Simulation summary

## fluorinated h-La2O3(0001) with F, rearranged, in which 5.0 O/nm² have each become 2 F, 1.20 nm² supercell
r²SCAN+rVV10 results
E_VBM − E_vac for the upper half of the slab: -7.05 eV
LUMO energy of the top half of the slab with respect to the vacuum level: -1.72 eV